## WMoSe4 [P-6m2], (0001) plane strained biaxially by -1.2%
PBE+D3(BJ) results
strain normal to the (0001) plane: 0.498 %

## ZrMoP [P-62m], (0001) plane strained biaxially by +0.8%
DFT-PBEsol results
strain normal to the (0001) plane: -0.607 %

## Ta2W3N5 [P-6m2], (0001) plane strained biaxially by +1.6%
DFT-PBE results
strain normal to the (0001) plane: -0.965 %

## La4ZrSi2O12 [R-3], (0001) plane strained biaxially by -2.4%
DFT-r2SCAN results
strain normal to the (0001) plane: 1.910 %

## Pb3Se2Te [P-3m1], (0001) plane strained biaxially by +1.5%
DFT-PBEsol results
strain normal to the (0001) plane: -1.648 %

## ZnSiN2 [P3m1], (0001) plane strained biaxially by -1.2%
DFT-PBE results
strain normal to the (0001) plane: 0.505 %

## 21R-SiC [R3m], +1.6% biaxial strain in the (0001) plane
DFT-PBEsol results
strain normal to the (0001) plane: -0.326 %

## Bi2RuFeO6 [R3], (0001) plane strained biaxially by -1.2%
DFT-PBEsol results
strain normal to the (0001) plane: 2.366 %

## HfZr2TaN4 [P3m1], -1.5% biaxial strain in the (0001) plane
DFT-PBE results
strain normal to the (0001) plane: 0.853 %

## Hf2Ta3C5 [R-3m], (0001) plane strained biaxially by -1%
DFT-PBEsol results
strain normal to the (0001) plane: 0.643 %

## PbHfO3 [R3m], (0001) plane strained biaxially by +2%
DFT-PBE results
strain normal to the (0001) plane: -1.559 %

## PdGeO2 [R-3m], (0001) plane strained biaxially by +2.4%
DFT-PBEsol results
strain normal to the (0001) plane: -1.802 %

## Mg2Zn3O5 [R3m], (0001) plane strained biaxially by -0.8%
DFT-PBE results
strain normal to the (0001) plane: 0.566 %

## Mo2Co2NiSi4 [P3m1], -3% biaxial strain in the (0001) plane
DFT-PBEsol results
strain normal to the (0001) plane: 2.829 %

## PbSiGe2 [P3m1], (0001) plane strained biaxially by -1.5%
DFT-PBE results
strain normal to the (0001) plane: 0.871 %

## wurtzite GaN [P6_3mc], (0001) plane strained biaxially by +0.75%
DFT-PBE results
strain normal to the (0001) plane: -0.335 %

## WSiC2 [P3m1], (0001) plane strained biaxially by +1%
DFT-PBEsol results
strain normal to the (0001) plane: -0.588 %

## Hf2NbCr2N5 [R3m], -3% biaxial strain in the (0001) plane
DFT (LDA) results
strain normal to the (0001) plane: 3.067 %

## Co3Sn2 [R-3m], (0001) plane strained biaxially by +4.5%
DFT-PBEsol results
strain normal to the (0001) plane: -2.633 %

## ZrNb3C4 [R-3m], (0001) plane strained biaxially by +2%
DFT-PBEsol results
strain normal to the (0001) plane: -1.377 %

## HgZnSn2O6 [R3], (0001) plane strained biaxially by -1.2%
DFT-PBE results
strain normal to the (0001) plane: 1.151 %

## WTiSe2Te2 [P-6m2], +1.5% biaxial strain in the (0001) plane
rev-vdW-DF2 results
strain normal to the (0001) plane: -0.947 %

## SnGeBi2Te5 [R3m], (0001) plane strained biaxially by +2.4%
rev-vdW-DF2 results
strain normal to the (0001) plane: -2.247 %

## NbWS4 [P-6m2], (0001) plane strained biaxially by +1.5%
PBE+D3(BJ) results
strain normal to the (0001) plane: -0.313 %